Within r2SCAN+rVV10, a neutral sulfur vacancy (VS) (site 1 of 2) in tetragonal Sc₄AsS₃ in I4/mmm (32-atom supercell, elemental reference states) is found to have a defect formation energy of 4.70 eV.
The (010) surface of La6Ru2Zn in C2/m (10.5 Å film) was studied in DFT-HSE06 (remark: doubtful: it includes the strain energy of another functional's geometry), where its surface energy equals 0.73 J/m².
orthorhombic Ag₂AsSe₃ in Imm2 was studied in rVV10, where its density of states within about 0.2 eV of the Fermi level equals 0.476 states/eV per atom.
A neutral interstitial hydrogen atom (Hᵢ) in hexagonal Ti₅Ir₃ in P6₃/mcm (32-atom supercell, elemental reference states) was studied in vdW-DF3-opt1 (remark: doubtful: it includes the strain energy of another functional's geometry), where its defect formation energy equals -0.83 eV.
A (100) film of YMnFeGe2 (about 8 Å thick) was studied in DFT-PBEsol, where its work function equals 4.17 eV.
In2GaTeSe2 in Cm was studied in HSE06+D3, where its mean distance from Ga to its 4 nearest neighbours equals 2.618 Å.
A two-dimensional (2D) nanosheet of monoclinic CoI₃ in C2/m (2-layer-thick film) was studied in DFT-HSE06 (remark: doubtful), where its mean electron mass equals 4.76 electron masses.
A neutral O vacancy (4-fold site) in SrLaTi2O6 in I-42m (40-atom cell, from the pure elements) was studied in DFT-HSE06 (remark: doubtful: it includes the strain energy of another functional's geometry), where its defect formation energy equals 6.20 eV.
A neutral Ti vacancy (site 2 of 3) in ZrTi3Pt4Si4 in Pm (24-atom cell, from the pure elements) was studied in rMS-RPBEl (remark: doubtful: it includes the strain energy of another functional's geometry), where its defect formation energy equals 3.31 eV.
Within EAM (force field), the (100) tetragonal Au₄Cu surface in I4/m (6.4 Å slab) is found to have a surface energy of 1.71 J/m². In the lab, Cu0.2Au0.8 (alloy) shows a mean surface energy of 1.14 J/m² (1123 K).
Within DFT-PBEsol, a neutral germanium self-interstitial (Geᵢ) in cubic Mg₈SiGe₃ in Pm3̄m (24-atom supercell, elemental reference states) (remark: doubtful) is found to have a defect formation energy of 1.37 eV.
the (101̄0) hexagonal Zr₃RhCo₂Ga₃ surface in P6̄2m (6.0 Å slab) was studied in DFT-r2SCAN, where its mean distance to the nearest neighbour equals 2.507 Å, its distance between the film's outermost nuclei equals 4.542 Å and its shortest distance between two atoms equals 2.431 Å.